Calculated properties

| crystal | space group | case | theory | remark | result |
|---|---|---|---|---|---|
| bare Ru(0001) | - | reaction [C3H9OSi]* + Hf(NMe2)4 → NMe2* + [C3H9OSi]Hf(NMe2)3* (Hf(NMe2)4 = tetrakis(dimethylamido)hafnium) at a full inhibitor layer of methoxytrimethylsilane (bound by SiMe3(OMe) → SiC4H11O* + ½ H2; 2.5 per nm²), less one molecule per cell,, 1.57 nm² cell, gas at 10 Pa | transition-state theory on r2SCAN+rVV10 | not checked against measurements; from a constrained structure, not a true saddle; the product can fall back, so it assumes a further step that takes 1 s; with estimated vibrations | log10(r_net / s⁻¹) per site at 150 °C, competing reactions neglected -11.3; log10(r_net / s⁻¹) per site at 250 °C, competing reactions neglected -11.8; log10(r_net / s⁻¹) per site at 350 °C, competing reactions neglected -13.1 |
| vacuum-separated HfO₂ (100) slab containing 6 cation planes and constructed from the non-centrosymmetric orthorhombic structure (space group Pca2_1) | - | polar axis ∥ c, double-sided HF adsorption at 1 per 25 Å² per face | r2SCAN+rVV10 | not checked against measurements | ECN of cation layer 1 from each surface, averaged over the two sides 6.2; ECN of cation layer 2 from each surface, averaged over the two sides 6.7; ECN of cation layer 3 from each surface, averaged over the two sides 6.8 |
| bare (100)-oriented silicon surface with asymmetric dimers in a primitive (2×2) pattern | - | Ga atom (bonded to 3 C, and to Si of the surface) of intact adsorbed GaEt3, adsorbate coverage of 0.85 per nm² | PBEsol ΔSCF on r2SCAN+rVV10 geometries | not checked against measurements; at best metastable, as a reacted form is lower | core-level Ga 2p3/2 binding-energy shift (relative to Ga bonded to 3 C in gaseous GaEt3) -2.30 eV |
| ordered InAs₀.₂₅P₀.₇₅ | P-43m, cubic | interstitial Mo, ordered phase of the alloy | HSE06 | a lower state may be missing; this method missed its lab check | lower end of the stable charge-state range 0.00 e |
| nitrogen substituting for oxygen in amorphous InGaZnO₄ with a low density of 5.53 g/cm³ | - | parent site O, CN = 4: Ga (1.88 Å), Zn (1.96, 2.03, 2.12 Å) | r2SCAN | a learned potential made the glass; not checked against measurements, and a related check on crystals missed; the RPA puts such levels lower in energy; one site in one model; includes a lasting rearrangement of the glass | trap depth Ec − Et (+/−) 0.53 eV |
| Ru–Ba pair (neutral atoms, isolated) | - | for the lowest-energy unrestricted determinant found | scalar-relativistic r2SCAN | - | Nα − Nβ at R = 0.35 Å 0.00; Nα − Nβ at R = 0.4 Å 0.00; Nα − Nβ at R = 0.45 Å 0.00; Nα − Nβ at R = 0.5 Å 0.00; Nα − Nβ at R = 0.6 Å 2; Nα − Nβ at R = 0.8 Å 2 |
| Cu_4 cluster on α-cristobalite SiO₂(101) (2.4 OSiMe3/nm², 2.4 OH/nm²) | - | minimum-energy configuration found, non-reacted with the surface | PBEsol | the same calculation in r2SCAN+rVV10 missed its lab check; an atom lies within the surface; may include a change of the surface itself; includes the cost of raising sunken adatoms to the surface | energy released per atom when isolated adatoms aggregate into the cluster (positive if exothermic) 1.63 eV; single-atom removal energy, referenced to an isolated adatom on the surface 2.54 eV |
| gaseous ZnEt(OEt) | - | name: ethoxo(ethyl)zinc | r2SCAN-D4//ωB97X-D3(BJ) | not checked against measurements; the ion is at best metastable | adiabatic electron affinity Eea 0.00 eV; VDE of the anion 0.88 eV |
| free-standing α-Al₂O₃ in the corundum structure (R-3c, (0001) slab, thickness = 7 cation layers) | - | Miller indices refer to a 4.8 × 4.8 × 13.0 Å cell, 2×2 supercell, clean surfaces | r2SCAN+rVV10 | not checked against measurements | surface stress component parallel to the 9.50 Å lattice vector (positive = tensile) -4.41 N/m; diagonal component of the surface stress tensor perpendicular to the 9.50 Å lattice vector (tension taken as positive) -4.42 N/m; absolute shear surface stress along the 9.50 Å lattice vector 0.00 N/m |
| adsorbed BO on Mo(111) | - | - | rev-vdW-DF2 | this method missed its lab check | formation energy (gas-phase references: BH₃, H₂O, H₂) -2.86 eV |
| a-HfSiO₄ | - | reaction Hf-O + H2 → Hf-H + H-O of one molecule with one Hf-O bond, at one representative 2.24 Å Hf–O bond, attacked Hf coordinated by 6 O, leaving O by 1 Si and 2 Hf at 104° and 127° to that bond | r2SCAN+rVV10 | a learned potential made the glass | ΔZPE of the pre-reaction complex (vs. free molecule + bare glass) 0.08 eV |
| the reaction SiH2F2* → SiH2F* + F* on Si-terminated C54-TiSi2(111) | - | - | RPBE//rev-vdW-DF2 | not checked against measurements | reaction energy with each species adsorbed separately 0.14 eV |
| gas-phase dissociative electron attachment e⁻ + Hf(NMe2)2(OH) → Hf(NMe2)2 + OH⁻ | - | - | r2SCAN-D4//ωB97X-D3(BJ) | not checked against measurements | reaction threshold energy from thermochemistry at 0 K 4.11 eV |
| a parallel bilayer of WSe2 sliding from AbA BcB to AbA CaC stacking | - | at -2% biaxial strain, sites lettered from the bottom, anions in capitals | HSE06-D3(BJ) on r2SCAN+rVV10 geometries | not checked against measurements | change in the electrostatic potential discontinuity, top-side minus bottom-side vacuum 75.6 mV; out-of-plane 2D switchable polarisation (magnitude of ΔPz/2) 0.335 pC/m |
| vacuum-separated ZrO₂ (101) slab containing 8 cation planes and constructed from the non-centrosymmetric orthorhombic structure (space group Pca2_1) | - | polar axis ∥ c, double-sided H₂O adsorption at 5 per 37 Å² per face | r2SCAN+rVV10 | not checked against measurements; it may have no barrier to the lower form; only metastable | average bond length in cation layer 7 from the positive polar surface 2.143 Å; average bond length in cation layer 8 from the positive polar surface 2.143 Å |
| regular Si-O bond near the interface of SiO2 on Si(001) | - | 0.7 Å into the amorphous SiO2 from interface 1, total charge 0, reaction: among the atoms of Si-O + H2, a step that breaks H-H and forms Si-H and O-H | HISS | one path at one site in one model; not checked against measurements | reaction energy (negative = exothermic) 1.73 eV |
| amorphous indium gallium zinc oxide with an atomic ratio of In:Ga:Zn = 1:3:6 | - | O atom (bonded to 2 Ga and 2 Zn; to 2 Ga and 1 Zn without the defect; 3.62 Å from the defect) at interstitial H (charge -1; as H on metal; nearest metals Ga at 1.7 Å, Zn at 1.8 Å, Ga at 2.2 Å, Ga at 2.6 Å and In at 3.5 Å) | r2SCAN | not checked against measurements; a learned potential made the glass; usually not the lowest form at this charge; without the cell's charged background, about 0.2 eV higher per unit of positive charge; with the core hole its sign may differ | initial-state O 1s core-level shift (CLS) from the mean O binding energy in the defect-free film 0.10 eV; initial-state ΔBE(O 1s) vs. the same atom without the defect 0.11 eV |
| aqueous equilibrium HI ⇌ I⁻ + H⁺ | - | - | ωB97M-V/SMD//B3LYP-D4 with 12 explicit outer waters | the method's mean absolute error on like measurements is 1.1 log units; a species often fell apart among outer waters | acid dissociation constant (pKa) at 25 °C -13.7; standard molar Gibbs energy of reaction at 25 °C -78.4 kJ mol⁻¹ |
| β-Si3N4 | P63/m | vacancy of N next to a vacancy of Si, on the N site with 3 Si neighbours at a mean 1.73 Å, net spin 1 μB at charge 0 and 0 μB at charge -1, in a metastable form at charge -1 | DD-r2SCAN | such values missed their lab check | relaxation energy in charge state 0, from the equilibrium geometry of charge state -1 0.88 eV; electron–phonon coupling strength (Huang–Rhys factor) in charge state 0, from the geometry of charge state -1 13; effective phonon energy ħΩ in charge state 0, along the 0/-1 configuration coordinate 57 meV; relaxation energy in charge state -1, from the equilibrium geometry of charge state 0 1.00 eV; electron–phonon coupling strength (Huang–Rhys factor) in charge state -1, from the geometry of charge state 0 15; effective phonon energy ħΩ in charge state -1, along the 0/-1 configuration coordinate 61 meV |
| gaseous GeFCl3 | - | name: trichlorofluorogermane | ωB97X-D3(BJ) | - | zero-point vibrational energy (ZPVE) 0.188 eV; minimum harmonic frequency ω_min 136 cm-1; highest harmonic vibrational frequency 748 cm-1 |
| anatase (TiO₂) | - | vacancy on the Ti sublattice, charge -1, spin 1/2, about Cs symmetry, nucleus: O with 1 O at 1.31 Å and 2 Ti at 2.01 to 2.23 Å, 1.31 Å from the atom with the most spin | HSE06 | this charge is never the stable one; the state is in doubt | p-orbital spin population in the atom's PAW sphere 0.352 electrons |
| Mo(NMe2)4 adsorbed on bare β-Mo2N(001) | - | coverage 0.69 × 10¹⁴ cm⁻², molecular state | r2SCAN+rVV10 | the surface is metastable, as it has a lower form | minimum Mo–Mo bond length, adsorbate to surface 2.56 Å; shortest N-Mo bond length between adsorbate and surface 2.17 Å; shortest Mo-N bond length between adsorbate and surface 2.02 Å; largest adsorption-induced change in Mo-N bond length 0.298 Å; largest adsorption-induced change in C-H bond length -0.018 Å; largest adsorption-induced change in C-N bond length 0.015 Å |
| gallium zinc oxide (amorphous, 1 Ga per 1 Zn) | - | O atom (neighbours Ga at 1.86 Å (which has 3 O), Ga at 1.89 Å (4 O), Zn at 2.02 Å (4 O); 3.23 Å from the defect) at an O vacancy holding one H (charge 0; as H on metal; the missing O was bonded to 2 Ga and 1 Zn; nearest metals Zn at 1.8 Å, Ga at 1.9 Å, Ga at 2.1 Å, Zn at 3.4 Å and Ga at 3.5 Å) | HSE06 on r2SCAN geometries | not checked against measurements; a learned potential made the glass; this form is never the stable one in HSE06 | one-third of the trace of the ¹⁷O hyperfine tensor -48.8 MHz; ¹⁷O hyperfine tensor eigenvalue closest to zero -39.6 MHz; oxygen-17 principal hyperfine parameter A of intermediate magnitude -39.9 MHz; largest-magnitude principal value of the ¹⁷O hyperfine tensor -67.1 MHz |
| gas-phase reaction e + SF₂ → SF + F⁺ + 2e | - | - | r2SCAN-D4//ωB97X-D3(BJ) | not checked against measurements | reaction threshold energy from thermochemistry at 0 K 21.33 eV |